DFT results

GGA-PBE predicts that As substituting for Ge (site 2 of 4) in SnSi3Ge4 in P3m1 (1 in 16) (remark: doubtful: it includes the strain energy of another functional's geometry) has a substitution energy of 0.0 eV.
PET-OMAD-S (machine-learned potential) gives a 2D sheet of TaNbW2S8 a formation energy of -1.0 eV per atom.
PBE+D3(BJ) predicts that a neutral vacant Se site (Vac_Se) (site 3 of 3) in ordered GaTe0.25Se0.75 in P3m1, no. 156 (periodic cell with 32 atoms) has a mean outward shift of the defect site's first shell of neighbours of -0.192 Å and a largest shift of a host atom of 0.194 Å.
GGA-PBE predicts that the neutral Fe self-interstitial (Fe_i) in Sr2FeH6 in Fm-3m, no. 225 (periodic cell with 36 atoms) (remark: doubtful: the moment doesn't fit the electron count, so bands are partly filled on this k-mesh) has a net spin moment of the cell of 2.646 μB and a largest spin moment on one atom of 2.005 μB.
AM05 predicts that a (111)-oriented cesium hexaiodostannate(IV) double perovskite surface (13.9 Å slab) (remark: doubtful: it includes the strain energy of another functional's geometry) has a surface energy of 0.1 J/m².
GGA-PBEsol gives ordered In0.5Al0.5N in I-42d, no. 122 a lattice constant a of 4.700 Å, a lattice constant c of 9.206 Å, a density of 5.547 g/cm³, a mean distance to the nearest neighbour of 1.965 Å and a shortest distance between two atoms of 1.900 Å.
GGA-PBE gives a (11-20)-oriented GaAlO3 surface in R-3, no. 148 (9.9 Å slab) an electron affinity of 4.9 eV.
HSEsol predicts that a (11-20)-oriented ordered Cs0.5Na0.5F surface in R-3m, no. 166 (7.6 Å slab) has a theoretical smallest direct gap of 6.285 eV.
GGA-PBE predicts that a (111)-oriented antifluorite potassium chloroplatinate surface in Fm-3m, no. 225 (11.5 Å slab) has a theoretical band gap of 1.9 eV.
RPBE predicts that CoIr2 in P-3m1, no. 164 has a density of states within about 0.2 eV of the Fermi level of 1.060 states/eV per atom, a mean Fermi velocity of 4.655 10⁵ m/s, a spin polarisation near the Fermi level of -16.00 % and a largest spin moment on one atom of 1.470 μB.
PET-MAD-S 1.6 (machine-learned potential) gives ordered Sc0.5In0.5N in P2/m, no. 10 a volume of 12 Å³ per atom.
r²SCAN predicts that Sr3Zr2SnO9 in Cmmm has a formation energy of -3.2 eV per atom.
r²SCAN predicts that La2LuScO6 in R3 has a density of 6.074 g/cm³, a mean distance to the nearest neighbour of 2.203 Å, a lattice constant a of 5.779 Å, a lattice constant c of 16.84 Å and a mean distance from La to its 6 nearest neighbours of 2.451 Å.
revPBE predicts that a (100)-oriented Ga3PAsSb surface in Imm2, no. 44 (8.1 Å slab) has an electron affinity of 3.9 eV.
DFT-LDA gives a neutral Al-on-Sb antisite defect (Al_Sb) (site 2 of 2) in ordered AlP0.6Sb0.4 in R3m, no. 160 (periodic cell with 40 atoms) a largest spin moment on one atom of 0.000 μB.
r²SCAN predicts that a (110)-oriented chalcopyrite magnesium silicon nitride surface (9.8 Å slab) has an electron affinity of 2.5 eV.
GGA-PBEsol predicts that a (10-10)-oriented TaSiC2 surface in P6_3mc, no. 186 (5.6 Å slab) has a work function of 3.9 eV.
PW91 gives a (110)-oriented B33 ZrNi surface (6.3 Å slab) a work function of 2.3 eV.
GGA-PBEsol predicts that a (010) film of InI (about 12 Å thick) has an electron affinity of 3.3 eV.
DFT-LDA predicts that Pt6GeSi5 in Pm (remark: doubtful: it includes the strain energy of another functional's geometry) has a formation energy of -0.6 eV per atom.
MACE-MPA-0 (machine-learned potential) predicts that PbSbO2Br in I4mm, no. 107 has a volume of 21 Å³ per atom.
WC gives a neutral vacant C site (Vac_C) (next to 4 C) in SiC3 in R3m, no. 160 (28-atom supercell under -0.75% (0001) biaxial strain ({111} of the parent cubic lattice)) a net spin moment of the cell of 2 μB and a largest spin moment on one atom of 0.240 μB.
PET-OMat-S (machine-learned potential) gives Ni12AlGaSi2 in I4/mmm, no. 139 a bulk modulus of 203 GPa.
MACE-MPA-0 (machine-learned potential) predicts that In3GaSc2N6 in Cm, no. 8 has a bulk modulus of 119 GPa.
GGA-PBEsol predicts that Pb replacing In (Pb_In) in HgIn in R-3m, no. 166 (substituted fraction x = 1/16) (remark: doubtful: the k-mesh, or the interpolation on it, may be too coarse) has a density of states within about 0.4 eV of the Fermi level of 0.397 states/eV per atom.
SevenNet-l3i5 (machine-learned potential) gives a (110)-oriented MgSc2Al surface in Fm-3m, no. 225 (4.9 Å slab) a surface energy of 0.9 J/m².
HSE predicts that the (111) surface of NiCu2 in Fm-3m (15.9 Å film) has a theoretical band gap of 0.0 eV.
GGA-PBE predicts that the (010) surface of PtPdGeSi in Pmc21 (6.2 Å film) has a density of states within about 0.2 eV of the Fermi level of 0.531 states/eV per atom.
optB86b-vdW predicts that a (11-20)-oriented PbCdSSe surface in R3m, no. 160 (8.2 Å slab) has an electron affinity of 3.8 eV.
r²SCAN gives a (110) slab of TiSnS4 (ca. 8 Å thick, in the ordered crystal's own setting, outermost S sites occupied by Se) a theoretical band gap of 0.8 eV.
DFT-LDA predicts that a neutral vacant C site (Vac_C) (next to 4 C) in Si3C5 in P-43m, no. 215 (periodic cell with 32 atoms) (remark: doubtful) has a net spin moment of the cell of 0.408 μB and a largest spin moment on one atom of 0.077 μB.
r²SCAN gives TaMoC2 in P-6m2, no. 187 a lattice constant a of 2.977 Å, a lattice constant c of 5.697 Å, a density of 11.43 g/cm³, a mean distance to the nearest neighbour of 2.215 Å and a shortest distance between two atoms of 2.196 Å.